Computed values

Task: estimate the hybrid DFT (HSE06) result for a zinc–oxygen divacancy in wurtzite zinc(II) oxide (P6$_3$mc) (charge +1, spin 1/2, about C1 symmetry, nucleus: Zn with 4 O at 1.93 to 1.99 Å, 1.99 Å from the atom with the most spin) (remark: the isotropic part lacks core polarization).
Answer: principal component of A(⁶⁷Zn) with the smallest absolute value -17.9 MHz, principal component of A(⁶⁷Zn) with the second-largest absolute value -18.8 MHz and ⁶⁷Zn A-tensor principal value (largest by magnitude) -24.2 MHz

Q: What does optB88-vdW//r²SCAN+rVV10 give for the reaction Ru(C6H6)(chd) → Ru(chd)* + C6H6* (Ru(C6H6)(chd) = (benzene)(1,3-cyclohexadiene)ruthenium) at a full inhibitor layer of butanethiol (bound by BuSH → C4H9S* + ½ H2; 5.7 per nm²) on clean Ru(0001) (1.57 nm² surface unit cell) (remark: not checked against measurements; a surface atom is drawn up, over an unknown barrier; the top may be a constrained point on the way into the layer)?
A: The transition-state energy referenced to the reactants at infinite separation is 6.61 eV and the inhibitor-induced shift in transition-state energy (inhibited minus uninhibited surface, each at its best site) is 9.00 eV.

Task: estimate the ωB97X-D3(BJ) result for the oxidative addition reaction PtCl₂(CO)₂ + NH₃ → PtH(NH₂)Cl₂(CO)₂ in the gas phase.
Answer: q$_{Hirshfeld}$(Pt) in the first reactant 0.33 e, d(N–H) of the reacting bond in the second reactant 1.01 angstrom, Mayer bond order of the reacting N-H bond in the second reactant 1.00 and Hirshfeld (stockholder) charge of nitrogen in the second reactant -0.33 e

Task: estimate the transition-state theory on rev-vdW-DF2//r²SCAN+rVV10 result for the reaction [C4H10O2Si]H* + MoCl5 → [C4H10O2Si]MoCl4* + HCl at a full inhibitor layer of butyltrihydroxysilane (bound by Si(nBu)(OH)3 + H* → SiC4H11O2* + H2O; 2.8 per nm²), less one molecule per cell, on a-SiO$_2$ (4.1 OH/nm²) (cell footprint 1.45 nm², gas pressure set to 10 Pa) (remark: not checked against measurements; an unconfirmed saddle; one patch of a glass that a learned potential made; the separated products may be too high; the slab has a lower form; with estimated vibrations).
Answer: base-10 logarithm of the per-site net rate in s⁻¹ at 250 °C, assuming no competing reactions 1.0, base-10 logarithm of the per-site net rate in s⁻¹ at 400 °C, assuming no competing reactions 0.7 and base-10 logarithm of the per-site net rate in s⁻¹ at 550 °C, assuming no competing reactions 0.5

Q: What does DD-PBE0 on HSE06 geometries give for a vacant Al site paired with O-site N in corundum (aluminum oxide) (charge -1, spin 1/2, about C1 symmetry, nucleus: Al with 5 O at 1.76 to 2.10 Å and 1 N at 2.01 Å, 2.01 Å from the atom with the most spin) (remark: the isotropic part lacks core polarization)?
A: The ²⁷Al Fermi contact coupling A$_{iso}$ is -21.1 MHz and the axial hyperfine coupling constant b of ²⁷Al with A∥ = a + 2b is 0.78 MHz.

Task: estimate the r²SCAN+rVV10 result for orthorhombic Pca2₁ Hf$_{0.5}$Zr$_{0.5}$O$_2$ ((111) thin film under -2% biaxial strain, one quasirandom Hf$_{16}$Zr$_{16}$O$_{64}$ supercell).
Answer: average dynamical charge of Hf, Born (transverse) 5.25 e, average dynamical charge of Zr, Born (transverse) 5.34 e and average dynamical charge of O, Born (transverse) -2.65 e

Task: estimate the r²SCAN with HSE06 band edges + a polaron self-interaction correction result for O-site F in B-tantala (C2/c) (8f position, CN = 2 (Ta), average neighbour distance 1.92 Å) (remark: such peaks were too low in GaN; this method missed its lab check on levels).
Answer: PL band maximum ħω_max for radiative capture of a VBM hole in charge state 0 3.66 eV

Task: estimate the r²SCAN+rVV10 result for the reaction Zr-O + NH3 → Zr-NH2 + H-O of one molecule with one Zr-O bond in ZrO$_2$ in non-crystalline form (representative scissile bond of 2.05 Å, attacked Zr center 7-fold coordinated by O, departing O 3-fold by Zr, angled 98° and 140° from that bond) (remark: not checked against measurements; a learned potential made the glass; other bonds change too; the search is unsure in glasses with a metal; includes a lasting rearrangement of the glass).
Answer: initial-state energy (molecule next to the bond) referenced to the free gas and the bare glass 1.28 eV

Task: estimate the optB88-vdW//rev-vdW-DF2 result for the elementary step AlH$_3$Cl* → AlH$_3$* + Cl* on the Al-terminated (110) surface of γ-TiAl (remark: the same calculation in rev-vdW-DF2 missed its lab check; a bond is so stretched that an adsorbate may be little more than its pieces; the saddle has no imaginary mode on a rigid slab).
Answer: activation energy from the adsorbed reactant 0.81 eV

Q: What does RPBE//rev-vdW-DF2 give for Mo(CH2CHCH2)Cp(CO)2 adsorbed on Mo(110) precovered with 11.4 H per nm² (1.75 nm² surface supercell) (remark: the same calculation in rev-vdW-DF2 missed its lab check on clean surfaces; an adsorbed state may be short-lived; it may split as it lands)?
A: The shift in adsorption energy vs. the clean surface (positive if weaker) is 2.01 eV.

Task: estimate the r²SCAN+rVV10 with HSE06 band edges result for Sn-site Fe in alpha-stannous oxide (under the most favourable growth conditions for the dopant, Δμ_Fe = -0.03 eV and Δμ_Sn = 0 eV relative to the elemental phases) (remark: an unsure finite-size correction; not checked against measurements).
Answer: defect formation energy ΔH$_D$,q (q = +1, E$_F$ = E$_V$) 1.38 eV, defect formation energy ΔH$_D$,q (q = 0, E$_F$ = E$_V$) 0.77 eV and formation energy with the Fermi level at midgap 0.77 eV

Q: What does PBE0-D3(BJ) give for the gas-phase reaction AlF3(OH2) → AlF3 + H2O (remark: this method missed its lab check)?
A: The bond dissociation enthalpy (BDE) at 298 K is 122.5 kJ/mol and the entropy change of the reaction at 298 K and 1 bar is 125 J/(mol K).

Task: estimate the scalar-relativistic r²SCAN result for a neutral Br atom interacting with a neutral Nb atom in vacuum (lowest of the calculated electronic states).
Answer: highest occupied one-electron energy level at an internuclear separation of 0.3 Å -3.81 eV, highest occupied one-electron energy level at an internuclear separation of 0.35 Å -5.89 eV, highest occupied one-electron energy level at an internuclear separation of 0.4 Å -5.66 eV, highest occupied one-electron energy level at an internuclear separation of 0.45 Å -5.16 eV, highest occupied one-electron energy level at an internuclear separation of 0.5 Å -3.94 eV and highest occupied one-electron energy level at an internuclear separation of 0.6 Å -3.72 eV

Q: What does scalar-relativistic r²SCAN give for a neutral Br atom interacting with a neutral Tl atom in vacuum (lowest-energy state found, separate α and β spatial orbitals)?
A: The excess of α over β electrons at an interatomic distance of 1.6 Å is 0.00, the excess of α over β electrons at an interatomic distance of 1.8 Å is 0.00, the excess of α over β electrons at an interatomic distance of 2 Å is 0.00 and the excess of α over β electrons at an interatomic distance of 2.2 Å is 0.00.

Q: What does CCSD(T)-corrected RPA+rSE//r²SCAN+rVV10 give for NH3 adsorbed on Si(100)-(2×1), with one F on each dimer atom (coverage 0.85 per nm², intact) (remark: not checked against measurements)?
A: The ΔE$_{ads}$ (negative means binding) is -0.53 eV.

Task: estimate the scalar-relativistic r²SCAN result for a neutral Cr atom interacting with a neutral Zn atom in vacuum (lowest state found, a positive value means Zn is the positive end of the dipole).
Answer: dipole moment with the atoms 0.25 Å apart 0.10 D, dipole moment with the atoms 0.3 Å apart 0.15 D, dipole moment with the atoms 0.35 Å apart -2.20 D, dipole moment with the atoms 0.4 Å apart -4.05 D, dipole moment with the atoms 0.45 Å apart -3.21 D and dipole moment with the atoms 0.5 Å apart -2.65 D

Task: estimate the transition-state theory on optB88-vdW//r²SCAN+rVV10 result for trichloro(cyclopentadienyl)hafnium adsorbed on a full inhibitor layer of acetic acid (bound by AcOH → C2H3O2* + ½ H2; 7.4 per nm²), less one molecule per cell, on clean W(110) (1.48 nm² surface unit cell) (remark: not checked against measurements; a better pose may have been missed; with estimated vibrations).
Answer: log10(k$_{des}$/s⁻¹) for molecular desorption at 150 °C 12.7

Task: estimate the r²SCAN+rVV10 result for one Cs atom on free-standing pristine monolayer 1H-WS2 (remark: not checked against measurements).
Answer: barrier to cross the sheet from its landing position 15.33 eV and ΔE‡ for passage through the sheet from the most stable site 15.35 eV

Q: What does B2GP-PLYP-D3(BJ)//ωB97X-D3(BJ) give for the gas-phase ion-pair formation e⁻ + BH2(NMe3) → BH(NMe3)⁺ + H⁻ + e⁻ (remark: not checked against measurements)?
A: The minimum energy thermochemically required for the reaction at 0 K is 9.12 eV.

Q: What does r²SCAN + harmonic transition-state theory give for an O vacancy near the interface of amorphous SiO2 on amorphous InGaZnO4 (model 2) (5.4 Å into the amorphous SiO2 from interface 1, total charge 0, reaction: Si-Si + H2S → Si-SH + H-Si) (remark: one path at one site in one model; an end point may not be fully relaxed; more than one step, with one saddle converged; the path dips below its start; only H's modes are counted; no tunnelling; not checked against measurements)?
A: The forward-rate isotope ratio, H over D, at T = 125 °C is 2.2 and the forward-rate isotope ratio, H over D, at T = 400 °C is 1.8.

Task: estimate the hybrid DFT (HSE06) result for Mo-site B in molybdenite (molybdenum disulphide) (P6$_3$/mmc) (each chemical potential set to the energy per atom of the pure element) (remark: a hybrid suits this metal reservoir poorly; not checked against measurements).
Answer: formation energy with the Fermi level at midgap 5.19 eV, most stable charge state with the Fermi level at midgap -1 e, defect formation energy ΔH$_D$,q (q = 0, E$_F$ = E$_V$) 5.62 eV, defect formation energy ΔH$_D$,q (q = -1, E$_F$ = E$_V$) 5.92 eV and defect formation energy ΔH$_D$,q (q = -2, E$_F$ = E$_V$) 6.97 eV

Task: estimate the r²SCAN+rVV10 result for tetragonal (P42/nmc) ZrO2 with Al on 6.25% of the cation sites and compensating vacancies on 1.56% of the O sites (clamped to the polar phase's (111) plane at -2% biaxial strain, in its own lowest orientation, one quasi-random Zr30Al2O63 cell).
Answer: effective coordination number (ECN) of Al 4.0, d$_{mean}$(Al), bond length 1.818 angstrom, effective coordination number (ECN) of Zr 6.5, d$_{mean}$(Zr), bond length 2.141 angstrom, effective coordination number (ECN) of O 3.1 and d$_{mean}$(O), bond length 2.115 angstrom

Task: estimate the r²SCAN+rVV10 result for the reaction F* + BuSH → SBu* + HF (BuSH = butanethiol) on (111) face of TiN with a complete fluorine adlayer in the bulk-continuation nitrogen sites (0.93 nm² surface unit cell).
Answer: d_S-Ti (new bond, product state) 2.38 angstrom

Task: estimate the DFT (r2SCAN) result for an O atom (neighbours Zn at 1.95 Å (which has 4 O), In at 2.14 Å (6 O), In at 2.17 Å (5 O), In at 2.19 Å (6 O); 2.89 Å from the defect) at an O vacancy holding two H (charge 0; as two H on metals; the missing O was bonded to 2 In and 1 Zn; nearest metals In at 2.1 Å, In at 2.1 Å, Zn at 2.2 Å, In at 3.2 Å and Zn at 3.2 Å) in a-In–Ga–Zn–O with cation ratio In:Ga:Zn = 5:1:3 (remark: such values missed their lab check; a learned potential made the glass).
Answer: ¹⁷O NMR quadrupolar coupling parameter C_Q -1.80 MHz and EFG tensor asymmetry 0.68